## the reaction Ru(CO)4* → Ru(CO)3* + CO* on Ru(0001) precovered with 5.9 O per nm², 1.02 nm² cell
rev-vdW-DF2 results
remark: this method missed its lab check on clean surfaces' barriers; the layer rearranges into a higher form than its reference, and a lower one may exist
transition-state energy relative to the adsorbed reactant: 0.16 eV
energy of the activated complex relative to the reactant in the gas phase: -2.89 eV

## decomposition of surface-bound Ir(CH₂CHCH₂)₃ to surface-bound Ir(CH₂CHCH₂)₂(CH₂CCH₂) and H on Ir(211) with 7.7 coadsorbed CO per nm², cell cross-section 1.82 nm^2
RPBE//rev-vdW-DF2 results
remark: the reactant is unbound in this method, so this means little
transition-state energy relative to the adsorbed reactant: 1.23 eV

## decomposition of surface-bound CHCCCHCHO to surface-bound CHCCCHCO and hydrogen adatom on Rh(100)
rev-vdW-DF2 results
remark: this method missed its lab check
transition-state energy relative to the adsorbed reactant: 0.38 eV